| crystal | case | theory | remark | reactive adsorption energy from the gas (negative if exothermic) [eV] |
|---|---|---|---|---|
| 1,3-dimethylimidazol-2-ylidene adsorbed on α-cristobalite SiO2(101) with 4.9 single silanols per nm² | coverage 0.61 per nm², reacted: C5H9N2 (with H from the surface, unbound) | r2SCAN+rVV10 | this method missed its lab check | -1.76 |
| H2O2 adsorbed on silicon (100)-(2×1) terminated with one Cl per dimer atom | coverage 0.85 per nm², reacted: split into OH2 (unbound) and O (on Si), 1 O-O and 1 O-H bonds opened and 1 O-H bond formed | ωB97M-V//r2SCAN+rVV10 | not checked against measurements; other products may be lower | -5.78 |